Computed values

formula	symmetry	system	functional	result	experiment
CsAgCl2	P4/mbm	-	GGA-PBEsol	enthalpy of formation -1.24 eV/atom	-
Cs2NaAgCl6	I4/mmm	no spin	r2SCAN+rVV10	volume per atom 28.5 Å³/atom	-
Cs3Rb3Sc2Cl12	Ia-3d	-	r2SCAN+rVV10	computed bandgap energy 4.60 eV	-
LaCeLu2O6	Pmc21	-	r2SCAN+U	enthalpy of formation -3.87 eV/atom	-
Li14Si3O13	C2	-	the RPA on the volume (on PBEsol's orbitals)	equilibrium volume V0 within the random phase approximation (RPA) 9.28 Å³/atom	-
ZnMo3S4	P1	-	r²SCAN	theoretical density 5.62 g/cc; formation energy with respect to competing phases 12 meV/atom; energy of cohesion 4.56 eV/atom	-
W3Te2S15	P1	-	r2SCAN+rVV10	enthalpy of formation -0.35 eV/atom	-
Fe2TeO6	P21	-	r2SCAN+rVV10	highest magnetic moment on any atom 3.78 Bohr magnetons; saturation magnetic polarisation Js 0.00 T; ferromagnetic stabilization energy relative to the lowest competing magnetic order -204 meV per magnetic atom	Fe2TeO6 (tetragonal, P42/mnm): ordered moment 4.2 μB (for Fe, neutron diffraction)
Ti2Ir6B	Fm-3m	-	GGA-PBE	enthalpy of formation -0.70 eV/atom	-
Rh2BeGe	Fm-3m	-	r²SCAN	theoretical density 9.77 g/cc; formation energy with respect to competing phases 52 meV/atom; energy of cohesion 5.23 eV/atom; DOS at the Fermi level 0.28 per eV per atom	-
Li2VRhAs2	P-4m2	-	r²SCAN	enthalpy of formation -0.70 eV/atom	-
Mo3Re3Si2	R32	-	r²SCAN	volume per atom 14.3 Å³/atom	-
K2Pt2In	Immm	-	r²SCAN	theoretical density 7.32 g/cc; formation energy with respect to competing phases -14 meV/atom; energy of cohesion 3.44 eV/atom; DOS at the Fermi level 0.28 per eV per atom	-
Ti2Al3B4	P3m1	-	r²SCAN	theoretical density 3.58 g/cc; formation energy with respect to competing phases 104 meV/atom; energy of cohesion 5.63 eV/atom; DOS at the Fermi level 0.20 per eV per atom	-
KLi2CuCl4	I-42m	-	r2SCAN+rVV10	volume per atom 21.5 Å³/atom	-
CoNiGe	P63/mmc	-	r²SCAN	volume per atom 11.5 Å³/atom	-